First-principles data

Compound  Symmetry  System  Theory  Remark  Surface energy [J/m2]
β-beryllium nitride(10-10) surface  -  4.9 Å thick  DFT-LDA  doubtful: it includes the strain energy of another functional's geometry  2.28
AuHfN(100) surface  I4/mmm  7.7 Å thick  optB88-vdW  doubtful: it includes the strain energy of another functional's geometry  1.69
ZnMo2Ti3(101) surface  P4/mmm  12.0 Å thick  DFT (PBEsol)  -  2.46
Pb2TaRuO6  R-3  (11-20) surface, 8.5 Å film  r2SCAN meta-GGA  -  1.19
InAgRbCl6(100) surface  C2  6.9 Å thick  r²SCAN+D3(BJ)-ATM  -  0.20
Ni2Mn3(001) surface  P4/mmm  7.6 Å thick  DFT (PBEsol)  doubtful  2.39
InMg5(100) surface  Amm2  9.7 Å thick  HSE03  doubtful: it includes the strain energy of another functional's geometry  0.69
YSeF  P4/nmm  (101) surface, 10.1 Å film  SevenNet-0 (machine-learned potential)  -  0.69
NiCoRhIr(11-20) surface  R3m  6.6 Å thick  DFT (PBEsol)  -  2.84
Mn2As2O7  C2/m  (110) surface, 10.4 Å film  MACE-MPA-0 (machine-learned potential)  not the ground state  0.42
AlGaPd2Mg4(11-20) surface  P-6m2  10.9 Å thick  PET-OMAD-S (machine-learned potential)  -  1.12
CuNi5(110) surface  P4/mmm  3.5 Å thick  r²SCAN+rVV10  doubtful: it includes the strain energy of another functional's geometry  2.68
AlNaSe2(110) surface  I-42d  7.0 Å thick  HSE06 hybrid DFT  -  0.44
In5YLa4(110) surface  P4/mmm  5.4 Å thick  PET-OMat-S (machine-learned potential)  -  0.74
AlAuS2(110) surface  P2/c  9.4 Å thick  DFT (PBEsol)  -  0.72
Pd5V(100) surface  Cmmm  7.7 Å thick  DFT (PBEsol)  -  2.06
NbZrLaN3(100) surface  P21/m  11.2 Å thick  r²SCAN+SOC  doubtful: it includes the strain energy of another functional's geometry  2.21
RhLaSi2(001) surface  Cmcm  8.4 Å thick  HSE12s+SOC  doubtful: it includes the strain energy of another functional's geometry  1.35
AlAgMg2Se4(100) surface  I-42m  14.9 Å thick  MACE-MPA-0 (machine-learned potential)  -  0.71
AlCd2AgO4(100) surface  I-42m  10.1 Å thick  DFT (PBEsol)  -  1.19
FeCo3Ni2  C2/m  (110) surface, 9.6 Å film  r2SCAN meta-GGA  doubtful: it includes the strain energy of another functional's geometry  2.49
La3Zn2  I4/mmm  (110) surface, 7.9 Å film  HSE06 hybrid DFT  doubtful: it includes the strain energy of another functional's geometry  0.78
TiCuAl2  R-3m  (11-20) surface, 7.1 Å film  HISS  doubtful: it includes the strain energy of another functional's geometry  1.33
AlTa2C(11-20) surface  R3m  9.2 Å thick  r²SCAN+D3(BJ)-ATM+SOC  doubtful: it includes the strain energy of another functional's geometry  3.19